Ag2HgGeS4 in Pc, #7 / DD-RSH-CAM with spin-orbit coupling / calculated lowest direct band-to-band transition energy minus band gap in DD-RSH-CAM: 0.00 eV
Gd4HfN5 in R-3m / DFT (r2SCAN) / E_form: -1.82 eV per atom
BaTa2O6 in P4/mmm, (100) surface / DFT (r2SCAN) / surface formation energy: 0.84 J m-2
magnesium cadmium tin selenide (Mg6Cd23SnSe30) in P1, #1 / HSEsol / E_form: -0.84 eV per atom
Mg2Cd3TeS4 in I-4m2, (001) surface / r2SCAN+rVV10 / surface formation energy: 0.61 J m-2
calcium magnesium selenide (CaMg2Se3) in P-3m1, #164 / r2SCAN+rVV10 / E_form: -1.74 eV per atom
KGe3P3 in C2/m, #12 / r2SCAN+rVV10 / bulk modulus K: 33 GPa
Rb2K4SeS2 in P-3m1 / hybrid DFT (HSE06) / E_form: -1.14 eV per atom
HfTi2N3 in Immm / DFT (r2SCAN) / D_calc: 8.51 g/cm³ / energy relative to the most stable decomposition products: 32 meV atom⁻¹ / E_coh per atom: 6.92 eV per atom / total DOS at the Fermi energy: 0.40 per eV per atom
magnesium zinc telluride (MgZn4Te5) in I-4, #82, (100) facet / r2SCAN+rVV10 / surface formation energy: 0.52 J m-2
cesium thorium telluride (CsTh2Te3) in P6_3/mmc, #194 / DFT (r2SCAN) / D_calc: 7.16 g/cm³ / energy relative to the most stable decomposition products: -13 meV atom⁻¹ / E_coh per atom: 4.61 eV per atom / total DOS at the Fermi energy: 0.47 per eV per atom
K3Ba70(BO3)24P23 in P-3m1 / hybrid DFT (HSE06) / calculated E_g: 1.54 eV